First-principles data

We ran PBEsol on HSE06 geometries on a pair made of a C-on-N substitution and a vacant N site in beta-silicon nitride (charge +1, spin 1/2, on the N site with 3 Si at a mean 1.74 Å and the N site with 3 Si at a mean 1.74 Å, about C1 symmetry, nucleus: Si with 2 N at 1.74 Å and 1 C at 1.85 Å, 1.85 Å from the atom with the most spin) (remark: this charge is never the stable one) and found that its net spin on the atom (in its Voronoi cell) is 0.006 electrons. We ran DD-PBE0 on HSE06 geometries on a pair made of a single vacancy and a single vacancy in diamond cubic silicon (charge +1, spin 1/2, about C2h symmetry, nucleus: Si with 4 Si at 2.35 to 2.37 Å, 3.8 Å from the atom with the most spin, mean of 2 alike) (remark: the ground state is unsure; not the lowest state that a search found) and found that its net spin on the atom (in its Voronoi cell) is 0.024 electrons. We ran r2SCAN on HSE06 geometries on a vacancy of C next to a vacancy of Si in 4H-SiC (P63mc) (4H polytype, charge -3, spin 1/2, on the hexagonal site of C and the quasi-cubic site of Si, about Cs symmetry, nucleus: Si with 3 C at 1.90 to 1.95 Å, 3.06 Å from the atom with the most spin, mean of 2 alike) and found that its net spin on the atom (in its Voronoi cell) is 0.097 electrons. We ran DD-PBE0 on HSE06 geometries on a N antisite on the Ga site in wurtzite gallium(III) nitride (P6$_3$mc, No. 186) (charge +3, spin 1/2, about Cs symmetry, nucleus: Ga with 4 N at 1.94 to 1.96 Å, 4.73 Å from the atom with the most spin, mean of 2 alike) and found that its net spin on the atom (in its Voronoi cell) is 0.003 electrons.